First-principles data

Q: What does DFT-HSE06 give for LiGeBiSe₃ (space group P3m1) (ordered P3m1 structure with 50% unlike-atom pairs)?
A: The calculated bandgap is 1.58 eV.

Task: estimate the DFT (LDA) result for Fe₂CoMn₃ (space group P2/m) (remark: not the ground state; doubtful).
Answer: calculated bandgap 0.00 eV

Q: What does HSE06+D3(BJ) give for Nb3S5Se (space group P3m1) (on the lattice of Re3S5Se)?
A: The calculated bandgap is 0.00 eV.

Task: estimate the TASK result for ScInS₃ (space group Cmc2₁).
Answer: calculated bandgap 2.59 eV

Task: estimate the DD-RSH-CAM result for C₄H₁₅B₁₁Br₆Si (space group P1̄).
Answer: calculated bandgap 6.71 eV

Q: What does evGW0@PBEsol give for Al₃B₃N₃SbP₂ (space group P31m) (+1.5% (0001) biaxial strain, out-of-plane dimension fixed)?
A: The calculated bandgap is 1.33 eV.

Task: estimate the r²SCAN+D3(BJ) result for KCuF₆ (space group R3̄).
Answer: calculated bandgap 1.14 eV

Q: What does DFT (LDA) give for Ba6Bi3O2 (space group I4/mmm)?
A: The calculated bandgap is 0.00 eV.

Q: What does DFT-PBEsol give for MoAl₈ (space group I4/mmm)?
A: The calculated bandgap is 0.00 eV.

Q: What does DFT-PBEsol give for UCo2Si2 (space group Fmmm) (+3% biaxial strain in the (001) plane, other dimensions held)?
A: The calculated bandgap is 0.00 eV.

Task: estimate the DFT-HSE06 result for lanthanum yttrium oxide (LaYO₃) (space group Pm3̄m).
Answer: calculated bandgap 3.47 eV

Task: estimate the DFT-HSE06 result for YZr₈ (space group P6/mmm).
Answer: calculated bandgap 0.00 eV

Task: estimate the DFT (LDA) result for C₁₁H₂₄Cl₆Al₂Te₂ (space group P1̄).
Answer: calculated bandgap 4.12 eV

Task: estimate the evGW@r²SCAN result for monoclinic silver carbonate (uniaxial strain ε = +1% along [001]).
Answer: calculated bandgap 2.85 eV
Experimentally, unstrained Ag2CO3 (monoclinic, P21/m) has a band gap of 2.5 eV.

Task: estimate the HISS result for TiZrW₂C₄ (space group P2/m).
Answer: calculated bandgap 0.00 eV

Task: estimate the WC result for Co2PtNi3 (space group P3m1) (-3.6% biaxial strain in the (0001) plane, other dimensions held).
Answer: calculated bandgap 0.00 eV

Q: What does DFT-HSE06 give for SrSiVSbO₈ (space group P3)?
A: The calculated bandgap is 4.53 eV.

Q: What does DFT-HSE06 give for Pb₂NbTaO₆ (space group P4/mmm) (at a pressure of 4 GPa)?
A: The calculated bandgap is 0.00 eV.

Q: What does HSE03 give for PbGe₂H₆ (space group C2/m)?
A: The calculated bandgap is 0.33 eV.

Q: What does DFT-HSE06 give for Y₂Co₅P₂ (space group P4/mmm) (-3% (001) biaxial strain)?
A: The calculated bandgap is 0.00 eV.

Q: What does DFT-HSE06 give for Cd2Zn2SSe3 (space group R3m)?
A: The calculated bandgap is 1.62 eV.

Task: estimate the DFT-HSE06 result for Ba₂HfGeO₆ (space group P4/mmm).
Answer: calculated bandgap 4.71 eV

Task: estimate the GW (G0W0 from r²SCAN) result for SrLi2S2 (space group I41/amd).
Answer: calculated bandgap 4.77 eV

Q: What does DFT-HSE06 give for MnFe₅CoGe (space group P2/m) (+2% (100) biaxial strain)?
A: The calculated bandgap is 0.00 eV.